Computed values

hydroxylated anatase TiO2(001), with 4.7 terminal OH per nm², Ti atom (in F3Ti; bonded to 3 F, and to 2 O of the surface) of the adsorbed product of the step O-H* + TiF4 → O-TiF3* + HF, coverage 0.78 per nm² by r2SCAN ΔSCF on r2SCAN+rVV10 geometries (remark: its lab check passed, but had no case like this; the real surface's full reconstruction is left out; its calibration, in a metal, may not carry over; the product may have lower forms; less sure, as electrons probably drifted into a level that the hole pulls down; less sure for a transition metal in a compound) => core-level Ti 2p3/2 binding energy (from the vacuum level of the adsorbate-free surface, calibrated to one measured line) 464.12 eV
a-ZrO₂ between two TiN(001) contacts (5.2 extra O/nm²), Ti atom (bonded to 6 N at 1.78 to 2.40 Å; bonded to the added N; in the electrode's outer plane) at N on O's site (2.0 Å into the amorphous ZrO2 from the electrode's outer plane) in a stack by LAK ΔSCF on r2SCAN geometries (remark: atoms' shifts narrowly missed their lab check; one small model of the interface) => core-level Ti 2p3/2 binding energy (from the Fermi level, calibrated to one measured line) 455.45 eV, core-level Ti 2p binding-energy shift (relative to the mean line inside the electrode without the defect) 0.49 eV
amorphous HfO2 between TiN(001) electrodes, Ti atom (bonded to 1 H at 1.76 Å and 5 N at 2.03 to 2.15 Å; bonded to the added H; in the electrode's outer plane) at interstitial H (1.6 Å into the amorphous HfO2 from the electrode's outer plane) in a stack by PBEsol ΔSCF on r2SCAN geometries (remark: atoms' shifts narrowly missed their lab check; one small model of the interface; the stack has a lower, rebuilt form; includes a wider rearrangement of the stack; atoms move off their sites) => core-level Ti 2p3/2 binding energy (from the Fermi level, calibrated to one measured line) 455.31 eV, core-level Ti 2p binding-energy shift (relative to the mean line inside the electrode without the defect) -0.30 eV, initial-state part of the Ti 2p shift (relative to the mean line inside the electrode without the defect) -0.40 eV, final-state (screening) part of the Ti 2p shift (relative to the mean line inside the electrode without the defect) 0.10 eV
pristine TiN (100) facet, surface Ti atom (bonded to 5 N and H, and to Si of the adsorbate; 0.1 Å below the adsorbate-free surface's top heavy atom) beside the adsorbed product of the step Si2H6 → SiH3* + SiH3*, surface coverage 0.86 nm⁻² by PBEsol ΔSCF on r2SCAN+rVV10 geometries (remark: its lab check passed, but had no case like this; its calibration, in a metal, may not carry over; the product may have lower forms) => core-level Ti 2p3/2 binding energy (from the Fermi level, calibrated to one measured line) 454.83 eV
bare TiSi₂ (001) substrate (C54 phase), surface Ti atom (bonded to H and 7 Si, and to B of the adsorbate; level with the adsorbate-free surface's top heavy atom) beside intact adsorbed BH3, surface coverage 0.64 nm⁻² by PBEsol ΔSCF on r2SCAN+rVV10 geometries (remark: its lab check passed, but had no case like this; the thin slab distorts; the surface is metastable, as it has a lower form; its calibration, in a metal, may not carry over; a bond of the surface opens) => core-level Ti 2p3/2 binding energy (from the Fermi level, calibrated to one measured line) 453.86 eV
am-HfO₂ with a surface OH concentration of 6.7 per nm², Ti atom (bonded to 4 O, and to 2 O of the surface) of intact adsorbed Ti(OMe)4, surface coverage 0.84 nm⁻² by HSE06 ΔSCF on r2SCAN+rVV10 geometries (remark: its lab check passed, but had no case like this; one small patch, and a learned potential made the glass; its calibration, in a metal, may not carry over; a bond of the surface opens; less sure, as electrons probably drifted into a level that the hole pulls down; less sure for a transition metal in a compound) => core-level Ti 2p3/2 binding energy (from the vacuum level of the adsorbate-free surface, calibrated to one measured line) 462.64 eV
amorphous Al2O3 between TiN(001) electrodes, Ti atom (bonded to 1 H at 1.92 Å and 5 N at 2.04 to 2.16 Å; bonded to the added H; 1.9 Å into the electrode from the electrode's outer plane) at interstitial H (3.6 Å into the electrode from the electrode's outer plane) in a stack by PBEsol ΔSCF on r2SCAN geometries (remark: atoms' shifts narrowly missed their lab check; one small model of the interface; the stack has a lower, rebuilt form) => core-level Ti 2p3/2 binding energy (from the Fermi level, calibrated to one measured line) 455.36 eV, core-level Ti 2p binding-energy shift (relative to the mean line inside the electrode without the defect) -0.24 eV, initial-state part of the Ti 2p shift (relative to the mean line inside the electrode without the defect) -0.18 eV, final-state (screening) part of the Ti 2p shift (relative to the mean line inside the electrode without the defect) -0.06 eV
Ir(111), with a quarter layer of O in fcc hollows (2×2), Ti atom (in Br3Ti; bonded to 3 Br, and to 2 O of the surface) of reacted TiBr4 (split into Br3Ti (on Ir and O) and Br (on Ir)), coverage 0.98 per nm² by RPBE ΔSCF on r2SCAN+rVV10 geometries (remark: its lab check passed, but had no case like this; its calibration, in a metal, may not carry over; other products may be lower; less sure for a transition metal in a compound) => core-level Ti 2p3/2 binding energy (from the Fermi level, calibrated to one measured line) 455.21 eV